Simulation summary

HSE06 run on AuAs (space group I4/mmm, tetragonal), with the lattice vectors of AuSb finished: electronic density of states near the Fermi level (within about 0.2 eV) = 0.332 states/eV per atom, average Fermi velocity = 10.07 10⁵ m/s
HSE06 run on HfTiC (space group Fmmm, orthorhombic), with the lattice vectors of HfMoC finished: electronic density of states near the Fermi level (within about 0.2 eV) = 0.387 states/eV per atom
LAK run on Co2AgSi2 (space group P4/mbm, tetragonal) finished: electronic density of states near the Fermi level (within about 0.2 eV) = 0.297 states/eV per atom
MS-B86bl run on yttrium dialuminide (space group P6/mmm, hexagonal), under biaxial strain of +2% in the (0001) plane, other dimensions fixed finished: electronic density of states near the Fermi level (within about 0.2 eV) = 0.424 states/eV per atom, average Fermi velocity = 5.803 10⁵ m/s, half-trace of the in-plane stress tensor (compression negative) = 3.729 GPa
PBEsol run on MnNbAl (space group P63/mmc) (remark: doubtful) finished: electronic density of states near the Fermi level (within about 0.2 eV) = 0.724 states/eV per atom
PBEsol run on BaAs2N (space group C2/m, monoclinic) finished: electronic density of states near the Fermi level (within about 0.2 eV) = 0.115 states/eV per atom, polycrystalline shear modulus in the Voigt-Reuss-Hill approximation = 20.30 GPa, Young's modulus E in the Hill approximation = 53.36 GPa, polycrystalline Poisson's ratio ν (Hill average) = 0.314, isotropic aggregate V_P = 3.663 km s⁻¹, speed of sound (shear waves, polycrystal) = 1.905 km s⁻¹
r2SCAN run on In2Te (space group Cmcm, orthorhombic), (100) plane strained biaxially by -1% finished: electronic density of states near the Fermi level (within about 0.2 eV) = 0.353 states/eV per atom, E_strained − E_unstrained = 1.127 meV atom⁻¹, half-trace of the in-plane stress tensor (compression negative) = -0.578 GPa
PBEsol run on ZrNiSi (space group C2/m, monoclinic) finished: electronic density of states near the Fermi level (within about 0.2 eV) = 0.761 states/eV per atom, polycrystalline shear modulus in the Voigt-Reuss-Hill approximation = 71.23 GPa, Young's modulus E in the Hill approximation = 188.1 GPa, orientationally averaged unscreened plasma frequency = 3.422 eV, direction-averaged resistivity scaling figure of merit (ρ_0λ) = 12.61 10⁻¹⁶ Ω m², polycrystalline Poisson's ratio ν (Hill average) = 0.320
LAK run on Ti2Au2C (space group R-3m, rhombohedral) finished: electronic density of states near the Fermi level (within about 0.2 eV) = 0.396 states/eV per atom
SOGGA11 run on Ba2SrRuO6 (space group I4/m), -1.5% biaxial strain in the (001) plane (remark: not the ground state) finished: electronic density of states near the Fermi level (within about 0.2 eV) = 0.560 states/eV per atom, spin polarization around the Fermi energy = 95.55 %, largest local spin magnetic moment μ_spin = 1.248 Bohr magnetons, E_strained − E_unstrained = 3.764 meV atom⁻¹, half-trace of the in-plane stress tensor (compression negative) = -2.107 GPa
HSE06 run on CrB-type scandium monosilicide, under 2.5 GPa finished: electronic density of states near the Fermi level (within about 0.2 eV) = 0.396 states/eV per atom, average Fermi velocity = 5.740 10⁵ m/s
HSE06 run on TiW2Co (space group Imm2) finished: electronic density of states near the Fermi level (within about 0.2 eV) = 0.453 states/eV per atom, spin polarization around the Fermi energy = 7.64 %, largest local spin magnetic moment μ_spin = 1.943 Bohr magnetons